PBE gives CsRbSe3 (Cmc21) an effective mass of electrons of 0.48 m_0. PBEsol gives NaLiTiMoO₆ (R3) an effective mass of electrons of 1.38 m_0. PBEsol predicts that LiZnPSe₄ (I4̄) has an effective mass of electrons of 0.99 m_0. PW91 gives HfZr3Sn4S16 (P2/m) (remark: doubtful: the gap is so narrow that the bands may be inverted) an effective mass of electrons of 0.20 m_0. PBEsol predicts that Al₄As₃P (P4̄3m) has an effective mass of electrons of 0.30 m_0. PBE+D3(BJ) predicts that an ultrathin sheet of beta-zirconium chloronitride (2-layer slab) has an effective mass of electrons of 0.57 m_0. r2SCAN gives Mg₄ZnS₃Se₂ (Cm) an effective mass of electrons of 0.24 m_0. LDA predicts that Li₂N₂SO₅ (C2) has an effective mass of electrons of 1.58 m_0. PW91 predicts that BaSrCa₂F₈ (P2/m) has an effective mass of electrons of 0.55 m_0. LDA gives In₂AlGaTe₄ (P3m1) (remark: doubtful: the gap is so narrow that the bands may be inverted) an effective mass of electrons of 0.26 m_0. PBE+D3(BJ) gives InAl₄P₅ (R3m) an effective mass of electrons of 0.34 m_0. PBE predicts that Zr₃Si₃N₈ (Pm) (remark: doubtful) has an effective mass of electrons of 0.79 m_0. PBE+D3(BJ) predicts that a sheet of WS2 (P63/mmc) (1 layer) has an effective mass of electrons of 0.31 m_0. PBEsol gives AlGaB₂N₄ (Amm2) an effective mass of electrons of 0.50 m_0. AM05 gives ScInGa₃AlN₆ (Cm) an effective mass of electrons of 0.20 m_0. PBEsol predicts that CsRbLiInCl₆ (R3m) has an effective mass of electrons of 0.70 m_0. LDA gives Ca3MgSe4 (Pm-3m) an effective mass of electrons of 0.17 m_0. PBEsol+D3(BJ) predicts that an ultrathin sheet of diarsenic trisulfide (P1̄) (2-layer slab) has an effective mass of electrons of 1.42 m_0. PBEsol predicts that Al₄AsSb₃ (Cm) (remark: doubtful) has an effective mass of electrons of 0.11 m_0. PBE+D3(BJ) predicts that an ultrathin sheet of Bi₂InSbTe₆ (Pm) (1 layer thick) has an effective mass of electrons of 0.25 m_0. LDA predicts that Sc₃In₂GaN₆ (P3m1) has an effective mass of electrons of 0.27 m_0. PBEsol+D3(BJ) predicts that an ultrathin sheet of aluminium monoselenide (C2/m) (1 layer thick) has an effective mass of electrons of 0.34 m_0. PBE predicts that Rb2Sn2Cl5Br (Cmmm) has an effective mass of electrons of 0.21 m_0. PBE gives Ge₃Sn₃N₈ (R3̄m) an effective mass of electrons of 0.10 m_0.